Computed values

monoclinic In4PAs3 (010) in No. 8 (6.4 Å thin film) was studied in r²SCAN, where its average nearest-neighbor distance equals 2.590 Å, its slab thickness between the outermost nuclei equals 4.826 Å and its minimum distance between any two atoms equals 2.520 Å. rhombohedral Co2Se3 (0001) in No. 167 (7.7 Å thin film) was studied in GGA-PBEsol, where its average nearest-neighbor distance equals 2.350 Å, its slab thickness between the outermost nuclei equals 5.070 Å and its minimum distance between any two atoms equals 2.343 Å. Within GGA-PBEsol, a (110) thin film of Ti4RhAg (thickness ≈ 8 Å, Au substituted for the outermost Rh) is found to have an average nearest-neighbor distance of 2.694 Å, a thickness d from the bottommost to the topmost atom of 6.658 Å and a substituent–host NN distance in the slab of 2.676 Å. orthorhombic Cs2RbMnO4 (100) in No. 44 (6.3 Å thin film) was studied in HSE, where its average nearest-neighbor distance equals 2.098 Å, its slab thickness between the outermost nuclei equals 5.191 Å and its minimum distance between any two atoms equals 1.649 Å.